DFT results

Crystal & Symmetry & Case & Functional & Remark & Result \\
\hline
BaSrAg$_{2}$S$_{2}$Se & Cm, #8 & - & r2SCAN & - & theoretical band gap 1.4 eV \\
Hf$_{2}$SnS$_{2}$Se$_{4}$ & P3m1, #156 & +2% uniaxial strain along [11-20], other dimensions held & rVV10 & without LO-TO splitting & top zone-centre optical mode 300 1/cm \\
ordered AgAlSeTe$_{0.5}$S$_{0.5}$ & P1, #1 & - & PBEsol & doubtful & ε$_{∞}$ (isotropic average) 7.593; isotropically averaged refractive index n(λ → ∞) 2.756 \\
ordered SnS$_{1.75}$Se$_{0.25}$ & R3m, #160 & at 3 GPa & PET-OMat-S (machine-learned potential) & - & cell volume per atom 23 A^3/atom \\